Simulation summary

- NbMo2SiC4 (P3m1), P3m1 order with 10% unlike pairs: mBEEF electronic density of states near the Fermi level (within about 0.4 eV) 0.504 states/eV per atom
- Cs2NaCoC6N6 (Fm-3m): DD-r2SCANH computed smallest direct gap 9.936 eV
- C₄H₆N₆O₃ (C2/c): vdW-DF-C09 computed smallest direct gap 2.205 eV
- MgCd₂HgS₄ (I-42m): r2SCAN+D3(BJ) E_onset (α = 10 μm⁻¹) 2.977 eV, reflectance at 589 nm 19.78 %, n(589 nm) 2.575, optical constant k at λ = 589 nm 0.242, n(193 nm) 2.415, optical constant k at λ = 193 nm 1.400